Ag3BiSe4 in I-42m, biaxially strained by -1.2% in the (001) plane / MVS / electronic DOS in a window of about ±0.2 eV centered on the Fermi energy: 0.440 states/eV per atom
SnCdSeTe in R3m / DFT (r2SCAN) / electronic DOS in a window of about ±0.2 eV centered on the Fermi energy: 0.087 states/eV per atom